Calculated properties

Q: What does r2SCAN give for P substituting for Si in Ge5Si in P21 (1 in 4)?
A: The unit-cell parameter a is 5.923 Å, the b-axis lattice constant is 6.949 Å, the c is 5.954 Å, the average bond length at the dopant site (4 nearest neighbors) is 2.464 Å and the atomic volume change ΔΩ/Ω0 is 0.280 %.

Task: estimate the r2SCAN result for Ca incorporated on the Sr sublattice in LiSrBO3 in P2_1/c (on 1 of 4 sublattice sites).
Answer: unit-cell parameter a 6.482 Å, b-axis lattice constant 6.592 Å, c 7.730 Å, average bond length at the dopant site (7 nearest neighbors) 2.488 Å and atomic volume change ΔΩ/Ω0 -1.985 %

Task: estimate the HSE06 result for CdZn7S7Se in Pm.
Answer: unit-cell parameter a 6.758 Å, b-axis lattice constant 3.886 Å and c 12.79 Å

Q: What does r2SCAN give for Cu substituting for Au in AuAg3 in I4/mmm (1 in 8)?
A: The unit-cell parameter a is 4.093 Å, the c is 8.200 Å, the average bond length at the dopant site (12 nearest neighbors) is 2.851 Å and the atomic volume change ΔΩ/Ω0 is -0.964 %.

Q: What does r2SCAN give for Sc2CoGa in Fm-3m (remark: not the ground state)?
A: The unit-cell parameter a is 6.533 Å.

Task: estimate the r2SCAN result for Pt incorporated on the Ag sublattice (next to 10 Ag and 2 Au) in Au2Ag7 in P-31m (on 1 of 21 sublattice sites).
Answer: unit-cell parameter a 5.019 Å, c 7.091 Å, average bond length at the dopant site (12 nearest neighbors) 2.882 Å and atomic volume change ΔΩ/Ω0 -0.619 %

Q: What does r2SCAN give for SnSi4 in Imm2?
A: The unit-cell parameter a is 3.992 Å, the b-axis lattice constant is 19.97 Å, the c is 5.679 Å, the calculated density is 3.390 g/cc, the avg. NN distance rNN is 2.402 Å and the mean Sn–neighbor distance (4 nearest neighbors) is 2.570 Å.

Q: What does r2SCAN give for O incorporated on the F sublattice in SrAuF4 in I4/mcm (on 1 of 16 sublattice sites)?
A: The unit-cell parameter a is 5.847 Å, the c is 11.05 Å, the ⟨dNN⟩ at the dopant site is 1.909 Å and the atomic volume change ΔΩ/Ω0 is -0.784 %.

Task: estimate the r2SCAN+rVV10 result for Pb2CdO2I2 in C2/m.
Answer: unit-cell parameter a 12.54 Å, b-axis lattice constant 4.020 Å, c 8.349 Å, calculated density 7.589 g/cc, avg. NN distance rNN 2.462 Å and angle β between the conventional lattice vectors a and c 122.3 deg

Q: What does r2SCAN give for Bi incorporated on the Te sublattice (next to 1 Au and 2 Ga) in AuGa5Te8 in P-42m (12.5% Bi substitution)?
A: The unit-cell parameter a is 5.929 Å, the c is 12.43 Å, the average bond length at the dopant site (3 nearest neighbors) is 2.762 Å and the atomic volume change ΔΩ/Ω0 is 0.139 %.

Task: estimate the r2SCAN result for Ga incorporated on the Ni sublattice in Mg4NiO5 in C2/m (on 1 of 5 sublattice sites).
Answer: unit-cell parameter a 9.860 Å, b-axis lattice constant 2.982 Å, c 7.274 Å, average bond length at the dopant site (6 nearest neighbors) 2.027 Å and atomic volume change ΔΩ/Ω0 0.591 %

Q: What does r2SCAN give for Ag incorporated on the Ni sublattice (11-fold site) in Ni5Si2 in P2/m (on 1 of 20 sublattice sites)?
A: The unit-cell parameter a is 5.695 Å, the b-axis lattice constant is 4.907 Å, the c is 6.284 Å, the average bond length at the dopant site (11 nearest neighbors) is 2.608 Å and the atomic volume change ΔΩ/Ω0 is 2.419 %.

Q: What does PBEsol give for Mo incorporated on the Mn sublattice in YMn2Si2 in I4/mmm (on 1 of 10 sublattice sites)?
A: The unit-cell parameter a is 3.847 Å, the c is 10.37 Å, the average bond length at the dopant site (4 nearest neighbors) is 2.458 Å and the atomic volume change ΔΩ/Ω0 is 1.483 %.

Q: What does r2SCAN give for vanadium incorporated on the Ti sublattice in TiTaW4 in Cmmm (on 1 of 6 sublattice sites)?
A: The unit-cell parameter a is 4.483 Å, the b-axis lattice constant is 9.621 Å, the c is 4.484 Å, the average bond length at the dopant site (8 nearest neighbors) is 2.757 Å and the atomic volume change ΔΩ/Ω0 is -0.504 %.

Task: estimate the r2SCAN result for Nb incorporated on the Ge sublattice in germanium(IV) sulfide in I-42d (on 1 of 10 sublattice sites).
Answer: unit-cell parameter a 5.693 Å, c 9.171 Å, average bond length at the dopant site (4 nearest neighbors) 2.324 Å and atomic volume change ΔΩ/Ω0 2.228 %

Task: estimate the r2SCAN result for Pd2Au5Zn in Pbam.
Answer: unit-cell parameter a 5.737 Å, b-axis lattice constant 11.48 Å and c 3.979 Å

Task: estimate the PBEsol result for MgTiPd2 in Cmmm.
Answer: unit-cell parameter a 4.101 Å, b-axis lattice constant 4.100 Å, c 7.292 Å, calculated density 7.720 g/cc, avg. NN distance rNN 2.728 Å and mean Ti–neighbor distance (8 nearest neighbors) 2.712 Å

Q: What does r2SCAN give for As incorporated on the Ge sublattice (6-fold site) in TiV3C2Ge2 in P3m1 (on 1 of 8 sublattice sites)?
A: The unit-cell parameter a is 3.039 Å, the c is 12.10 Å, the average bond length at the dopant site (6 nearest neighbors) is 2.559 Å and the atomic volume change ΔΩ/Ω0 is 0.076 %.

Task: estimate the r2SCAN result for Sc3Ga3Al2N8 in Cmm2.
Answer: unit-cell parameter a 6.507 Å, b-axis lattice constant 6.522 Å and c 9.213 Å

Q: What does HSE06 give for S incorporated on the O sublattice (next to 2 Al) in tristrontium aluminate in I4/mmm (on 1 of 24 sublattice sites)?
A: The unit-cell parameter a is 3.800 Å, the c is 20.32 Å, the average bond length at the dopant site (2 nearest neighbors) is 2.218 Å and the atomic volume change ΔΩ/Ω0 is 3.833 %.

Task: estimate the r2SCAN+D3(BJ) result for In substituting for Si (site 1 of 2) in orthorhombic SiAs2 in Pbam (1 in 16).
Answer: unit-cell parameter a 10.04 Å, b-axis lattice constant 14.98 Å, c 3.681 Å, average bond length at the dopant site (4 nearest neighbors) 2.595 Å and atomic volume change ΔΩ/Ω0 0.070 %

Q: What does PBEsol give for Mn incorporated on the Ni sublattice in Ni2InO4 in I4_1/amd (on 1 of 8 sublattice sites)?
A: The unit-cell parameter a is 5.997 Å, the c is 8.485 Å, the average bond length at the dopant site (6 nearest neighbors) is 1.916 Å and the atomic volume change ΔΩ/Ω0 is 0.945 %.

Q: What does r2SCAN give for Sb incorporated on the As sublattice in Ta4InC2As in P-6m2 (on 1 of 4 sublattice sites)?
A: The unit-cell parameter a is 3.246 Å, the c is 13.23 Å, the average bond length at the dopant site (6 nearest neighbors) is 2.737 Å and the atomic volume change ΔΩ/Ω0 is 1.223 %.

Task: estimate the r2SCAN result for CdZnSi2P4 in I-4.
Answer: unit-cell parameter a 5.526 Å and c 10.52 Å